Calculated properties

Interstitial Fe in ZnTe (F-43m) was studied in DD-RSH-CAM, where its distance from the Fe atom to its nearest neighbour, Zn (charge +2) equals 2.84 Å and its distance from the Fe atom to its nearest neighbour, Zn (charge +1) equals 2.74 Å.